First-principles data

crystal & system & functional & remark & result \\
\hline
gaseous Si(vinyl)F3 & name: trifluoro(vinyl)silane & binary-encounter-Bethe (BEB) theory on G0W0 levels//ωB97X-D3(BJ) & not checked against measurements & total electron-impact ionization cross section at 12 eV 0.0537 Å²; total electron-impact ionization cross section at 15 eV 0.492 Å²; total electron-impact ionization cross section at 20 eV 2.06 Å²; total electron-impact ionization cross section at 30 eV 5.41 Å²; total electron-impact ionization cross section at 50 eV 8.72 Å²; total electron-impact ionization cross section at 70 eV 9.89 Å² \\
gaseous AlCl2(OSiMe3) & name: dichloro(trimethylsiloxo)aluminium & binary-encounter-Bethe (BEB) theory on G0W0 levels//ωB97X-D3(BJ) & not checked against measurements & total electron-impact ionization cross section at 12 eV 0.243 Å²; total electron-impact ionization cross section at 15 eV 2.50 Å²; total electron-impact ionization cross section at 20 eV 8.22 Å²; total electron-impact ionization cross section at 30 eV 16.0 Å²; total electron-impact ionization cross section at 50 eV 22.1 Å²; total electron-impact ionization cross section at 70 eV 23.2 Å² \\
gaseous BHMeCl & name: chloro(methyl)borane & binary-encounter-Bethe (BEB) theory on G0W0 levels//ωB97X-D3(BJ) & not checked against measurements & total electron-impact ionization cross section at 12 eV 0.0763 Å²; total electron-impact ionization cross section at 15 eV 0.877 Å²; total electron-impact ionization cross section at 20 eV 3.03 Å²; total electron-impact ionization cross section at 30 eV 6.05 Å²; total electron-impact ionization cross section at 50 eV 8.40 Å²; total electron-impact ionization cross section at 70 eV 8.80 Å² \\
gaseous MgBr2 & name: magnesium dibromide & binary-encounter-Bethe (BEB) theory on G0W0 levels//ωB97X-D3(BJ) & not checked against measurements & total electron-impact ionization cross section at 12 eV 0.610 Å²; total electron-impact ionization cross section at 15 eV 2.94 Å²; total electron-impact ionization cross section at 20 eV 6.01 Å²; total electron-impact ionization cross section at 30 eV 9.39 Å²; total electron-impact ionization cross section at 50 eV 11.3 Å²; total electron-impact ionization cross section at 70 eV 11.2 Å² \\
gaseous ScH3 & name: scandium trihydride & binary-encounter-Bethe (BEB) theory on G0W0 levels//ωB97X-D3(BJ) & not checked against measurements & total electron-impact ionization cross section at 12 eV 0.648 Å²; total electron-impact ionization cross section at 15 eV 1.91 Å²; total electron-impact ionization cross section at 20 eV 3.46 Å²; total electron-impact ionization cross section at 30 eV 5.02 Å²; total electron-impact ionization cross section at 50 eV 5.82 Å²; total electron-impact ionization cross section at 70 eV 5.82 Å² \\
gaseous InF2 & name: indium difluoride & binary-encounter-Bethe (BEB) theory on G0W0 levels//ωB97X-D3(BJ) & not checked against measurements & total electron-impact ionization cross section at 12 eV 0.103 Å²; total electron-impact ionization cross section at 15 eV 0.461 Å²; total electron-impact ionization cross section at 20 eV 1.63 Å²; total electron-impact ionization cross section at 30 eV 3.41 Å²; total electron-impact ionization cross section at 50 eV 5.48 Å²; total electron-impact ionization cross section at 70 eV 6.31 Å² \\
gaseous BN & name: boron mononitride & binary-encounter-Bethe (BEB) theory on Hartree-Fock orbitals with an ωB97M-V threshold & not checked against measurements & total electron-impact ionization cross section at 12 eV 0.0349 Å² \\
gaseous PdF2 & name: palladium difluoride & binary-encounter-Bethe (BEB) theory on Hartree-Fock orbitals with an ωB97M-V threshold & not checked against measurements; a ground state's spin is unsure & total electron-impact ionization cross section at 12 eV 0.00294 Å² \\
gaseous BiH3 & name: bismuth trihydride & binary-encounter-Bethe (BEB) theory on G0W0 levels//ωB97X-D3(BJ) & not checked against measurements & total electron-impact ionization cross section at 12 eV 0.499 Å²; total electron-impact ionization cross section at 15 eV 1.90 Å²; total electron-impact ionization cross section at 20 eV 3.65 Å²; total electron-impact ionization cross section at 30 eV 5.63 Å²; total electron-impact ionization cross section at 50 eV 6.54 Å²; total electron-impact ionization cross section at 70 eV 6.34 Å² \\
gaseous [LiCl]2 & name: lithium chloride dimer & binary-encounter-Bethe (BEB) theory on G0W0 levels//ωB97X-D3(BJ) & not checked against measurements & total electron-impact ionization cross section at 12 eV 0.444 Å²; total electron-impact ionization cross section at 15 eV 2.53 Å²; total electron-impact ionization cross section at 20 eV 5.31 Å²; total electron-impact ionization cross section at 30 eV 8.52 Å²; total electron-impact ionization cross section at 50 eV 10.5 Å²; total electron-impact ionization cross section at 70 eV 10.6 Å² \\
gaseous CoHCl & name: chlorohydridocobalt & binary-encounter-Bethe (BEB) theory on Hartree-Fock orbitals with an ωB97M-V threshold & not checked against measurements & total electron-impact ionization cross section at 12 eV 0.0879 Å² \\
gaseous CuHCl & name: chlorohydridocopper & binary-encounter-Bethe (BEB) theory on G0W0 levels//ωB97X-D3(BJ) & not checked against measurements & total electron-impact ionization cross section at 12 eV 0.192 Å²; total electron-impact ionization cross section at 15 eV 1.17 Å²; total electron-impact ionization cross section at 20 eV 2.82 Å²; total electron-impact ionization cross section at 30 eV 4.98 Å²; total electron-impact ionization cross section at 50 eV 6.76 Å²; total electron-impact ionization cross section at 70 eV 7.19 Å² \\
gaseous ZnH(vinyl) & name: hydrido(vinyl)zinc & binary-encounter-Bethe (BEB) theory on G0W0 levels//ωB97X-D3(BJ) & not checked against measurements & total electron-impact ionization cross section at 12 eV 0.496 Å²; total electron-impact ionization cross section at 15 eV 1.55 Å²; total electron-impact ionization cross section at 20 eV 3.36 Å²; total electron-impact ionization cross section at 30 eV 5.97 Å²; total electron-impact ionization cross section at 50 eV 8.09 Å²; total electron-impact ionization cross section at 70 eV 8.61 Å² \\
gaseous ZnCl(OEt) & name: chloro(ethoxo)zinc & binary-encounter-Bethe (BEB) theory on G0W0 levels//ωB97X-D3(BJ) & not checked against measurements & total electron-impact ionization cross section at 12 eV 0.281 Å²; total electron-impact ionization cross section at 15 eV 1.60 Å²; total electron-impact ionization cross section at 20 eV 4.39 Å²; total electron-impact ionization cross section at 30 eV 8.59 Å²; total electron-impact ionization cross section at 50 eV 12.3 Å²; total electron-impact ionization cross section at 70 eV 13.4 Å² \\
gaseous ICl3 & name: iodine trichloride & binary-encounter-Bethe (BEB) theory on G0W0 levels//ωB97X-D3(BJ) & not checked against measurements & total electron-impact ionization cross section at 12 eV 0.481 Å²; total electron-impact ionization cross section at 15 eV 2.67 Å²; total electron-impact ionization cross section at 20 eV 6.61 Å²; total electron-impact ionization cross section at 30 eV 11.6 Å²; total electron-impact ionization cross section at 50 eV 15.2 Å²; total electron-impact ionization cross section at 70 eV 15.5 Å² \\
gaseous H2CN & name: methaniminyl radical & binary-encounter-Bethe (BEB) theory on G0W0 levels//ωB97X-D3(BJ) & not checked against measurements & total electron-impact ionization cross section at 12 eV 0.0524 Å²; total electron-impact ionization cross section at 15 eV 0.374 Å²; total electron-impact ionization cross section at 20 eV 1.20 Å²; total electron-impact ionization cross section at 30 eV 2.61 Å²; total electron-impact ionization cross section at 50 eV 3.89 Å²; total electron-impact ionization cross section at 70 eV 4.24 Å² \\